PBEsol gives Si diffusion along the Σ13 (431)[1̄11] symmetric tilt grain boundary in bcc Mo (remark: the same calculation in r2SCAN missed its lab check) an activation energy for diffusion along [1̄11] (including any defect formation energy) of 1.82 eV, an activation energy for diffusion along [25̄7] (including any defect formation energy) of 2.98 eV, a minimum activation energy over directions, referenced to bulk diffusion of -2.25 eV and a minimum Qgb plus segregation energy, relative to lattice diffusion of -2.94 eV.
r2SCAN predicts that Si (Fd-3m) with Mn on 0.781% of the Si sites (3.9×10²⁰ cm⁻³) (periodic array of neutral dopants, at the undoped r2SCAN lattice, no spin-orbit coupling) (remark: not checked against measurements) has a v_doped/v_undoped (conduction band velocity, supercell folding corrected, at the filling level for one electron per dopant) of 0.98, an unfolded conduction band (CB) weight at the Fermi level for an electron density equal to the dopant density of 94 %, a site-projected CB weight on Mn (at the filling level for 1 electron/dopant) of 5.9 % and a conduction-band character from the original atom on the dopant site before substitution, at the one-electron-per-dopant Fermi level of 0.8 %.
r2SCAN+rVV10 gives initially clean, siloxane-terminated α-quartz SiO₂(0001) with 1.4 O/nm² replaced by Cl (2 Cl per O) (surface unit cell of 1.44 nm²) (remark: a rebuilt layer, which a real surface needn't reach) a mean net atomic charge (Bader) of added Cl with 1 Si neighbors of -0.77 e and an average Cl–Si distance for added Cl with 1 bonded Si neighbours of 2.018 angstrom.
r2SCAN with half a core hole predicts that an O atom (neighbours Ga at 1.83 Å (which has 4 O), In at 2.15 Å (5 O), In at 2.18 Å (5 O)) in a-InGaZnO₄ at a low density of 5.24 g/cm³ (pristine structure from quench run 5, 1 eV line broadening, absolute energy scale set by the measured peak of ZnO) (remark: not checked against measurements; a learned potential made the glass) has a σ_peak (O K-edge absorption, 1st of 3 peaks) of 1.16 Mb, an O K-edge XANES peak height (absolute cross section, 2nd of 3 peaks) of 1.00 Mb and an O K-edge XANES peak cross-section (peak 3 of 3) of 0.79 Mb.